DFT results

Within rev-vdW-DF2//r²SCAN+rVV10, the reaction La* + 3 F* + Ga(NMe2)3(g) → La vacancy + LaF2(NMe2)(g) + GaF(NMe2)2(g) at a top La atom (originally bonded to 9 F) on LaF3(0001) (1.33 nm² cell) (remark: r2SCAN+rVV10 missed its lab check on which materials etch) is found to have a ΔE_rxn per atom removed (overall reaction) of 6.08 eV.

Within r²SCAN+rVV10, the reaction Al* + 3 F* + Hhfac(g) → Al vacancy + AlF2(hfac)(g) + HF(g) at a top Al atom (originally bonded to 2 O and 2 F) on a-Al₂O₃ with 7.2 F/nm² (simulation cell with a 1.11 nm² cross-section parallel to the surface) (remark: this method missed its lab check on which materials etch; one patch of a glass that a learned potential made; the surface is metastable, as it has a lower form) is found to have a ΔE_rxn per atom removed (overall reaction) of 2.37 eV.

Within HSE06-D3(BJ)//r²SCAN+rVV10, the reaction Zr* + 4 F* + 3 HCl(g) → ZrFCl3(g) + 3 HF(g) at the added Zr atom (originally bonded to 6 F) on β-ZrF4(100) with one added ZrF4 unit (1.54 nm² cell) (remark: r2SCAN+rVV10 missed its lab check on which materials etch) is found to have a ΔE_rxn per atom removed (overall reaction) of 2.06 eV.

Within HSE06-D3(BJ)//r²SCAN+rVV10, the etch reaction ZrF4(s) + CH3OH(g) → ZrF3(OCH3)(g) + HF(g) of bulk ZrF4 [C2/c] (remark: only r2SCAN+rVV10 has a lab check's verdict) is found to have a ΔE_rxn per atom removed (overall reaction) of 2.61 eV.

Within RPBE//r²SCAN+rVV10, the reaction Ni* + 2 Cl* + 2 NH3(g) → NiCl2(NH3)2(g) at the added Ni atom (originally bonded to 4 Cl) on NiCl₂(101̄4) with a single NiCl₂ unit added (simulation cell with a 1.44 nm² cross-section parallel to the surface) (remark: not checked against measurements; another spin state is close in energy; its electronic state is in doubt) is found to have a ΔE_rxn per atom removed (overall reaction) of -1.62 eV.

The reaction Hf* + 4 F* + Hacac(g) → Hf vacancy + HfF3(acac)(g) + HF(g) at a top Hf atom (originally bonded to already come out onto the surface, 6.3 Å from its site, and has 6 F) on fluorinated monoclinic HfO2(-111), with 18.3 F per nm² (in a rebuilt form of the surface, 1.31 nm² cell) was studied in RPBE//r²SCAN+rVV10 (remark: r2SCAN+rVV10 missed its lab check on which materials etch; the surface has many rebuilt forms, and lower ones may exist; the surface is metastable, as it has a lower form), where its ΔE_rxn per atom removed (overall reaction) equals 1.09 eV.

The etch reaction TiO2(s) + 4 HCOOH(g) → Ti(HCOO)4(g) + 2 H2O(g) of bulk TiO₂ crystal [P42/mnm] was studied in HSE06-D3(BJ)//r²SCAN+rVV10 (remark: only r2SCAN+rVV10 has a lab check's verdict), where its ΔE_rxn per atom removed (overall reaction) equals 1.34 eV.

Within HSE06-D3(BJ)//r²SCAN+rVV10, the reaction Hf* + 4 F* + 4 HBr(g) → Hf vacancy + HfBr4(g) + 4 HF(g) at a top Hf atom (originally bonded to 6 F) on HfF₄ in amorphous form (simulation cell with a 1.39 nm² cross-section parallel to the surface) (remark: r2SCAN+rVV10 missed its lab check on which materials etch; one site of one small amorphous model) is found to have a ΔE_rxn per atom removed (overall reaction) of 3.13 eV.

The reaction Zr* + 4 F* + HBr(g) → Zr vacancy + ZrF3Br(g) + HF(g) at a top Zr atom (originally bonded to already come out onto the surface, 6.4 Å from its site, and has 6 F) on fluorinated monoclinic ZrO2(-111), with 18.0 F per nm² (in a rebuilt form of the surface, 1.33 nm² cell) was studied in r²SCAN+rVV10 (remark: this method missed its lab check on which materials etch; the surface has many rebuilt forms, and lower ones may exist; the surface is metastable, as it has a lower form), where its ΔE_rxn per atom removed (overall reaction) equals 2.71 eV.

Within r²SCAN+rVV10, the etch reaction AlF3(s) + 2 HCl(g) → AlFCl2(g) + 2 HF(g) of bulk AlF₃ crystal [R-3c] is found to have a ΔE_rxn per atom removed (overall reaction) of 3.87 eV.

Within HSE06-D3(BJ)//r²SCAN+rVV10, the reaction Zn* + 2 F* + 2 HBr(g) → Zn vacancy + ZnBr2(g) + 2 HF(g) at a top Zn atom (originally bonded to 5 F) on ZnF₂(110) surface (simulation cell with a 1.65 nm² cross-section parallel to the surface) (remark: r2SCAN+rVV10 missed its lab check on which materials etch) is found to have a ΔE_rxn per atom removed (overall reaction) of 1.76 eV.

Within r²SCAN+rVV10, the reaction Zn* + 2 F* + CF3COOH(g) → Zn vacancy + ZnF(CF3COO)(g) + HF(g) at a top Zn atom (originally bonded to 4 F and 1 O) on surface-fluorinated wurtzite ZnO(101̄0), θ(F) = 11.9 nm⁻² (simulation cell with a 1.34 nm² cross-section parallel to the surface) (remark: this method missed its lab check on which materials etch; the surface is metastable, as it has a lower form) is found to have a ΔE_rxn per atom removed (overall reaction) of 2.63 eV.

The reaction In* + 3 F* + 3 Hacac(g) → In vacancy + In(acac)3(g) + 3 HF(g) at a top In atom (originally bonded to 6 F) on InF₃(011̄2) surface (simulation cell with a 1.17 nm² cross-section parallel to the surface) was studied in rev-vdW-DF2//r²SCAN+rVV10 (remark: r2SCAN+rVV10 missed its lab check on which materials etch), where its ΔE_rxn per atom removed (overall reaction) equals 3.03 eV.

The etch reaction MgCl2(s) + C2H6(g) → MgCl(C2H5)(g) + HCl(g) of bulk MgCl₂ crystal [R-3m] was studied in HSE06-D3(BJ)//r²SCAN+rVV10 (remark: only r2SCAN+rVV10 has a lab check's verdict), where its ΔE_rxn per atom removed (overall reaction) equals 5.11 eV.

The etch reaction MnCl2(s) + 2 Hhfac(g) → Mn(hfac)2(g) + 2 HCl(g) of bulk MnCl₂ crystal [R-3m] was studied in HSE06-D3(BJ)//r²SCAN+rVV10 (remark: only r2SCAN+rVV10 has a lab check's verdict), where its ΔE_rxn per atom removed (overall reaction) equals 2.03 eV.

The etch reaction 1/2 In2O3(s) + 3 HCl(g) + 2 THF(g) → InCl3(THF)2(g) + 1.5 H2O(g) of bulk In₂O₃ crystal [Ia-3] was studied in ωB97M-V//r²SCAN+rVV10 (remark: only r2SCAN+rVV10 has a lab check's verdict), where its ΔE_rxn per atom removed (overall reaction) equals -2.15 eV.

Within HSE06-D3(BJ)//r²SCAN+rVV10, the reaction Ga* + 3 F* + HCOOH(g) → Ga vacancy + GaF2(HCOO)(g) + HF(g) at a top Ga atom (originally bonded to 5 F) on 5-fold site on the GaF₃(011̄2) surface (simulation cell with a 2.01 nm² cross-section parallel to the surface) (remark: r2SCAN+rVV10 missed its lab check on which materials etch) is found to have a ΔE_rxn per atom removed (overall reaction) of 3.80 eV.

Within HSE06-D3(BJ)//r²SCAN+rVV10, the reaction Sc* + 3 F* + CO(g) → Sc vacancy + ScF3(CO)(g) at a top Sc atom (originally bonded to 5 F) on 5-fold site on the ScF₃(100) surface (simulation cell with a 1.62 nm² cross-section parallel to the surface) (remark: not checked against measurements; the vacancy's form may be peculiar to r2SCAN+rVV10) is found to have a ΔE_rxn per atom removed (overall reaction) of 5.25 eV.

Within rev-vdW-DF2//r²SCAN+rVV10, the etch reaction PdCl2(s) + 2 NH3(g) → PdCl2(NH3)2(g) of bulk PdCl2 [Pnnm] (remark: only r2SCAN+rVV10 has a lab check's verdict) is found to have a ΔE_rxn per atom removed (overall reaction) of -0.85 eV.

Within rev-vdW-DF2//r²SCAN+rVV10, the reaction Sn* + 4 F* + 4 Hhfac(g) → Sn vacancy + Sn(hfac)4(g) + 4 HF(g) at a top Sn atom (originally bonded to 6 F) on SnF₄(001) surface (simulation cell with a 1.65 nm² cross-section parallel to the surface) (remark: r2SCAN+rVV10 missed its lab check on which materials etch) is found to have a ΔE_rxn per atom removed (overall reaction) of 3.24 eV.

The reaction Co* + 2 Cl* + 2 C2H6(g) → Co vacancy + Co(C2H5)2(g) + 2 HCl(g) at a top Co atom (originally bonded to 5 Cl) on CoCl₂(101̄4) surface (simulation cell with a 1.49 nm² cross-section parallel to the surface) was studied in HSE06-D3(BJ)//r²SCAN+rVV10 (remark: r2SCAN+rVV10 missed its lab check on which materials etch; another spin state is close in energy; its electronic state is in doubt), where its ΔE_rxn per atom removed (overall reaction) equals 7.27 eV.

The reaction Mg* + 2 HCl(g) + TMEDA(g) → Mg vacancy holding 2 H + MgCl2(TMEDA)(g) (TMEDA = tetramethylethylenediamine) at a top Mg atom (originally bonded to 5 O) on bare MgO(100) (1.41 nm² cell) was studied in RPBE//r²SCAN+rVV10 (remark: not checked against measurements), where its ΔE_rxn per atom removed (overall reaction) equals -0.86 eV.

Within rev-vdW-DF2//r²SCAN+rVV10, the etch reaction YF3(s) + 2 CH4(g) → YF(CH3)2(g) + 2 HF(g) of bulk YF₃ crystal [Pnma] (remark: only r2SCAN+rVV10 has a lab check's verdict) is found to have a ΔE_rxn per atom removed (overall reaction) of 9.49 eV.

Within r²SCAN+rVV10, the reaction Hf* + 4 Hacac(g) → Hf vacancy holding 4 H + Hf(acac)4(g) at a top Hf atom (originally bonded to 6 O) on bare monoclinic HfO2(-111) (1.31 nm² cell) (remark: this method missed its lab check on which materials etch) is found to have a ΔE_rxn per atom removed (overall reaction) of -2.53 eV.